Simulation summary

formula, symmetry, system, functional, remark, result
Sn on In's site beside a vacancy of Se in free-standing monolayer InSe, -, -, HSE06, "such sites, shapes and spins missed their lab check", "total spin moment, charge state +2 1 μB; shortest Sn–Se bond length, charge state +2 2.61 angstrom; Bader net charge on tin in charge state +2 0.54 e; total spin moment, charge state +1 0.0 μB; shortest Sn–Se bond length, charge state +1 2.68 angstrom; Bader net charge on tin in charge state +1 0.42 e"
amorphous In-Ga-Zn-O (In:Ga:Zn = 3:1:2), -, "O atom (bonded to 1 In, 1 Ga and 2 Zn at 1.83 to 2.27 Å), quenched, defect-free, sample ID 7", HSE06 on r²SCAN geometries, such values missed their lab check; a learned potential made the glass, electric quadrupole coupling constant C_Q of the O-17 nucleus -2.69 MHz
bare Cu(111), -, "reaction [C5H4N]* + HfI4 → I* + [C5H4N]HfI3* at a full inhibitor layer of pyridine (bound by pyridine → C5H4N* + ½ H2; 4.7 per nm²), less one molecule per cell,, 1.48 nm² cell", r²SCAN+rVV10, "not checked against measurements; a product has no bond to the surface, and might desorb", "reaction energy to the adsorbed products, relative to the separated reactants -1.81 eV"
decomposition of surface-bound H₂ to 2 surface-bound hydrogen atoms on Mo(110) already carrying 10.7 O per nm², -, periodic surface cell of 1.12 square nanometres, optB88-vdW//rev-vdW-DF2, not checked against measurements; the layer rearranges into a lower form than its reference; the layer has a lower arrangement that the search missed, reaction energy with each species adsorbed separately -0.66 eV
NO overlayer on NiSi(111) with both Ni and Si exposed, -, periodic surface cell of 1.16 square nanometres, r²SCAN+rVV10//rev-vdW-DF2, "not checked against measurements; the surface itself rearranges; may be too high, as it was run without spin", integral adsorption energy per adsorbate at 3.5 nm⁻² (negative if bound) -2.95 eV; integral adsorption energy per adsorbate at 4.3 nm⁻² (negative if bound) -2.92 eV; integral adsorption energy per adsorbate at 5.2 nm⁻² (negative if bound) -2.70 eV; integral adsorption energy per adsorbate at 6.9 nm⁻² (negative if bound) -2.39 eV; integral adsorption energy per adsorbate at 8.6 nm⁻² (negative if bound) -2.12 eV
"substrate-free Hf₀.₅Zr₀.₅O₂ film 6 cation layers thick, cut parallel to the (100) plane of the monoclinic P21/c crystal", -, "Hf/Zr alternating plane by plane, after adsorption of 2 H₂O per side per 27 Å² cell", r²SCAN+rVV10, not checked against measurements; sensitive to the arrangement of H; the k-mesh can miss a band edge, "electron affinity from the bulk CBM, averaged over both surfaces 2.49 eV"
"cobalt-doped Hf₀.₅Zr₀.₅O₂, monoclinic P21/c polymorph, 9.38% cation-site substitution, 4.69% of O sites vacant as compensation", -, "fully relaxed, single Zr₁₅Hf₁₄Co₃O₆₁ SQS", LDA, not checked against measurements, shortest cell edge in the pseudocubic setting 5.076 angstrom; intermediate edge length of the pseudocubic cell 5.097 angstrom; longest pseudocubic lattice constant 5.238 angstrom
a-HfO₂ slab with 6.7 surface OH per nm², -, "tetrakis(ethylmethylamido)hafnium adsorbed on a full inhibitor layer of (dimethylamino)trimethylsilane (bound by SiMe3(NMe2) + H* → SiC3H9* + C2H7N; 2.5 per nm²), 1.19 nm² periodic slab model", transition-state theory on r²SCAN+rVV10, not checked against measurements; one patch of a glass that a learned potential made; with estimated vibrations, "Arrhenius activation energy E_a,des for desorption of the intact molecule, T = 250 °C 0.86 eV; log₁₀ of the Arrhenius prefactor for desorption of the intact molecule, in s⁻¹, at 250 °C 20.4; common logarithm of k_des in s⁻¹ for the molecularly adsorbed species leaving intact at 150 °C 10.2; common logarithm of k_des in s⁻¹ for the molecularly adsorbed species leaving intact at 250 °C 12.2"
"P42/nmc tetragonal HfO₂, Mg on 6.25% of cation sites, compensating O vacancies on 3.12% of O sites", -, "fully relaxed, single Hf₃₀Mg₂O₆₂ SQS", LDA, "the same calculation in r2SCAN+rVV10 missed its lab check; the tetragonal cell is distorted, and is tetragonal only on average", "average clamped static dielectric constant 30.0; ε_min^S (static, smallest principal value) 20.4; intermediate principal component of the static permittivity tensor (clamped) 30.5; largest principal static dielectric constant at fixed strain 39.0"
gas-phase reaction ZrH4 + H2O → ZrH3(OH) + H2, -, -, ωB97M-V//PBE0-D3(BJ), not checked against measurements; the reactants first form a complex; the barrier from the reactants' complex may be much higher, "one-step barrier height in enthalpy at 298 K with respect to the free reactants -53.8 kJ mol⁻¹; G_TS − ΣG(separated reactants) at 298 K and 1 bar, one step -18 kJ mol⁻¹; G_TS − ΣG(separated reactants) at 500 K and 1 bar, one step 6 kJ mol⁻¹; G_TS − ΣG(separated reactants) at 700 K and 1 bar, one step 31 kJ mol⁻¹"
amorphous In-Ga-Zn-O (In:Ga:Zn = 1:4:1), -, "Ga atom (bonded to 4 O; 2.88 Å from the defect) at an O vacancy (charge +2; the missing O was bonded to 3 Ga; nearest metals Ga at 2.0 Å, Ga at 2.1 Å, Ga at 2.2 Å, Ga at 2.9 Å and Ga at 3.5 Å)", HSE06 on r²SCAN geometries, "such values missed their lab check; a learned potential made the glass; includes a lasting rearrangement of the glass; the sign means little, as η is near 1", C_Q(⁷¹Ga) 13.5 MHz
amorphous SiO2 with 4.1 OH per nm², -, "reaction O-H* + AlMe2(OiPr) → O-AlMe(OiPr)* + CH4 (AlMe2(OiPr) = isopropoxodimethylaluminium) at a full inhibitor layer of acetic acid (bound by AcOH + OH* → C2H3O2* + H2O; 3.4 per nm²), 1.45 nm² cell", ωB97M-V//r²SCAN+rVV10, not checked against measurements; an unconfirmed saddle; one patch of a glass that a learned potential made; the slab has a lower form, "apparent activation energy relative to the separated reactants -0.13 eV; activation energy E_a referenced to the adsorbed state 1.33 eV; E_TS(inhibited) − E_TS(uninhibited), each at its best site 0.81 eV"
amorphous In-Ga-Zn-O (In:Ga:Zn = 1:3:2), -, "O atom (bonded to 1 In, 1 Ga and 2 Zn; 3.69 Å from the defect) at an O vacancy holding one H (charge -1; as H on metal; the missing O was bonded to 1 In, 1 Ga and 2 Zn; nearest metals Ga at 1.5 Å, Zn at 1.9 Å, Zn at 2.6 Å, In at 2.7 Å and Ga at 3.6 Å)", r2SCAN, "such values missed their lab check; a learned potential made the glass; it may ionize in a larger cell; metals trap two of the electrons, and in HSE06 such forms are almost never as stable as charge +1; the sign means little, as η is near 1", electric quadrupole coupling constant C_Q of the O-17 nucleus 3.16 MHz; quadrupole asymmetry parameter η 0.92
"Si₂H₆ on (2×1) Si₀.₅Ge₀.₅(100) with the dimer dangling bonds saturated by hydrogen, one H per dimer atom", -, associative (non-dissociative) adsorption at 0.82 nm⁻², r²SCAN+rVV10, one random arrangement of the alloy; some Bader basins are ill defined, "Bader charge on the adsorbate (net, positive for electron loss) -0.03 e"
Si, "Fd-3m, No. 227", "Fe_Si at the 30° Shockley partial, Burgers vector 1/6⟨112⟩, line along ⟨110⟩, glide plane (111), core structure: glide set, with its core atoms paired along the line, one defect per 15.4 Å of line", r2SCAN, this method missed its lab check, "defect–dislocation binding energy for q = -1, positive for attraction 0.83 eV; defect–dislocation binding energy for q = 0, positive for attraction 0.86 eV"
two-step thermal ALD of IrSi on the Si termination of IrSi(011) (axis convention b < a < c) with the IrF₆ half-cycle followed by the SiH₃CH₃ half-cycle, -, "doses: 10 Pa for 2 s then 100 Pa for 10 s, with 5 s purges", a mean-field microkinetic model on r²SCAN+rVV10//rev-vdW-DF2 (worse than guessing on published processes), "this model missed its lab check; depends on steps whose barriers are unknown; some by-products' volatility is assumed; saturation is unsure, as dense layers rebuild the surface; self-limited growth, off the film's composition, with solid C favoured; the amount may depend on the film's assumed reach", "net GPC (Ir, 400 °C) 13 atoms/nm²; net GPC (Si, 400 °C) 22 atoms/nm²"
bixbyite Y₂O₃, -, "Hᵢ-Hᵢ associate, most favourable atomic arrangement for each defect charge", HSE06, not checked against measurements, "defect relaxation volume for q = 0 5.4 Å^3; min. slope of formation energy vs. (001) biaxial tensile strain across orientational variants of the defect, charge 0 -69 meV/%; max. slope of formation energy vs. (001) biaxial tensile strain across orientational variants of the defect, charge 0 -16 meV/%; dE_f/dε for uniaxial stress ∥ [110] (ε > 0 in tension, q = 0, min. over orientations) -46 meV/%; highest slope of formation energy vs. tensile strain among defect orientations, uniaxial stress along [110], charge 0 -1 meV/%"
NbC, Fm-3m, "(111) surface, 15.5 Å slab, relaxed in the 1×1 cell, cut between atomic planes 1.29 Å apart, with C outermost on one side and Nb on the other, on the side cut with Nb outermost, for the C atom 1.09 Å below the outermost atom", r2SCAN, -, outward displacement from the ideal bulk position 0.09 angstrom; in-plane displacement from the bulk position 0.00 angstrom; q_Bader -1.86 e; nearest C–Nb separation 2.132 angstrom
loss of H⁻ from RhH₂F on gas-phase electron attachment to leave neutral RhHF, -, -, ωB97M-V//ωB97X-D3(BJ), "not checked against measurements; a species has a lower, rearranged form", thermochemical threshold E_th(0 K) 1.92 eV
bare anatase TiO2(101), -, "ordered monolayer of the carboxylic acid C11H5F17O2 (R-COOH → RCOO* + H*, R = 1H,1H,2H,2H-perfluorodecyl, H* on a surface anion), 2.07 molecules per nm², 2 per cell", rev-vdW-DF2, this kind of calculation missed its lab check, "height of the monolayer's topmost atom above that of the uncoated surface, excluding hydrogen atoms 9.1 angstrom"
adlayer of acac on Si-terminated PtSi(011) (axes b < a < c), -, "1.58 nm² cell, acac: acetylacetonate", optB88-vdW//rev-vdW-DF2, not checked against measurements; the program warned about an electronic state, "ΔE_f per adsorbate at θ = 2.5 nm⁻² (ref. CH₄(g), H₂O(g), H₂(g)) 3.15 eV"
amorphous Si₃N₄ with 4.3 NH₂ and 4.3 NH per 100 Å² of surface, -, "reaction N-H* + MoCl5 → N-MoCl4* + HCl at a full inhibitor layer of 2,2,6,6-tetramethyl-3,5-heptanedione (enol) (bound by Hthd + NH2* → C11H19O2* + NH3; 1.7 per nm²), less one molecule per cell,, 1.16 nm² supercell, gas pressure 10 Pa", transition-state theory on HSE06-D3(BJ)//r²SCAN+rVV10, not checked against measurements; its edge-sharing tetrahedra may be unusually reactive; one patch of a glass that a learned potential made; the reference layer relaxed to a lower form; the slab has a lower form; with estimated vibrations, "Arrhenius activation energy for product desorption into the gas phase at 400 °C 0.94 eV; 400 °C desorption rate constant of the gaseous product, as log10(k/s⁻¹) 9.0"
GaAs, F-43m, "As on Ga's site at the As core of the 30° Shockley partial, Burgers vector 1/6⟨112⟩, line along ⟨110⟩, glide plane (111), core structure: glide set, with its core atoms paired along the line, one defect per 16.0 Å of line", r2SCAN, this method missed its lab check in Si, "defect–dislocation binding energy at E_F = E_V + 0.1 eV, positive for attraction 0.35 eV; defect–dislocation binding energy at E_F = E_V + 0.65 eV, positive for attraction 1.12 eV"
polar orthorhombic (Pca21) Hf0.5Zr0.5O2 with Sn on 6.25% of the cation sites and uncompensated vacancies on 1.56% of the O sites, -, "stress-free, one quasi-random Hf15Zr15Sn2O63 cell, uniform polarization reversal with oxygen crossing the cation planes, through Pbcm", r2SCAN, the same calculation in r2SCAN+rVV10 missed its lab check; real films switch at far lower fields, "intrinsic switching field from the maximum slope of the energy path, forward 14.9 MV/cm; intrinsic coercive field from the maximum slope of the switching path, backward 15.6 MV/cm"
Si–Si bond cleavage in the silicon cluster model Si(OH)₃-SiH₃ by HF₂⁻ in the presence of NH₄⁺ in aqueous solution, -, "associative mechanism, 3 additional explicit waters, preformed etchant complex at 1 mol/L", ωB97M-V/SMD//B3LYP-D4, this method missed its lab check, "gas-phase electronic energy term in the Gibbs free energy barrier ΔG‡ at 25 °C 30.1 kJ mol⁻¹; solvation contribution to the Gibbs free energy of activation (implicit solvent, 25 °C) -16.1 kJ mol⁻¹; vibrational zero-point term in the activation Gibbs energy at T = 25 °C 6.6 kJ mol⁻¹; thermal enthalpy term in the activation free energy at 25 °C -1.8 kJ mol⁻¹; entropic component of the activation free energy (−TΔS, 25 °C) 54.9 kJ mol⁻¹"
CF₄ adsorbed on a bare amorphous InGaZnO₄ slab, -, associative (non-dissociative) adsorption at 0.86 nm⁻², r²SCAN+rVV10, "one small patch, and a learned potential made the glass", closest-contact distance between adsorbate F and surface Zn atoms not bonded to each other 2.78 angstrom; largest change in d(C–F) from the free to the adsorbed molecule 0.016 angstrom
"thermal ALD of WSi2 on Si-terminated tetragonal WSi2(112) from WOF4, then SiH3CH3", -, "doses: 10 Pa for 2 s then 100 Pa for 10 s, with 5 s purges", a mean-field microkinetic model on optB88-vdW//rev-vdW-DF2 (worse than guessing on published processes), "this model missed its lab check; some by-products' volatility is assumed; saturation is unsure, as dense layers rebuild the surface; no growth of WSi2, with solid SiO2 favoured; that may be false, as this functional puts deposition too far uphill", "net GPC (Si, 400 °C) 0.00 atoms/nm²; net GPC (W, 400 °C) 0.00 atoms/nm²"
"a single Rh adatom at a B step (with a triangular microfacet), with Cu in every second site of its edge, of Rh(111)", -, -, transition-state theory on r²SCAN+rVV10 with PBEsol's prefactor, "this method missed its lab check on barriers; the adatom is metastable, as it's lower once it enters or rearranges the surface; the slab's magnetism may be an artefact; the added element's arrangement is assumed", hop frequency per pathway on the terrace at 25 °C 3.2e+08 s⁻¹; hop frequency per pathway on the terrace at 100 °C 1.9e+09 s⁻¹; hop frequency per pathway on the terrace at 250 °C 1.4e+10 s⁻¹; hop frequency per pathway on the terrace at 400 °C 4.4e+10 s⁻¹
elementary step N₂H₄* + O* ⟶ NH₂NH* + OH* on O-precovered Ru(0001) at 9.8 O per nm², -, periodic surface cell of 1.02 square nanometres, RPBE//rev-vdW-DF2, not checked against measurements, reaction energy with each species adsorbed separately -0.07 eV
Ta₂N, "P-31m, No. 162", "Clᵢ diffusion, resting state: Cl_N + kicked-out N", PBEsol on rescaled r²SCAN geometries, "not checked against measurements; the lowest interstitial has a host atom off its site, which may take a high barrier to reach; the small cell strains the saddle, raising its energy; reaching this path from the most stable site may cost more", classical energy barrier to three-dimensional migration (no ZPE) 2.25 eV; energy barrier to diffusion in 3D with zero-point vibrational energy from r2SCAN 2.24 eV
gaseous TaFCl, -, name: chlorofluorotantalum, CCSD(T)//ωB97X-D3(BJ), not checked against measurements; a ground state's spin is unsure, vertical ionization potential 8.29 eV; adiabatic ionization energy 7.96 eV; E(neutral) − E(anion) with both at the neutral equilibrium geometry 1.51 eV; adiabatic EA 1.54 eV; VDE of the anion 1.59 eV
gas-phase reaction Al(iPr-amd)(CH3)2 → Al(CH3)2 + iPr-amd, -, "iPr-amd: N,N'-diisopropylacetamidinate", a collision-limit estimate on ωB97M(2)//PBE0-D3(BJ) with Lindemann falloff, not checked against measurements, log10 of the upper-bound first-order rate constant (s⁻¹) at 300 °C under 100 Pa of N₂ -26.5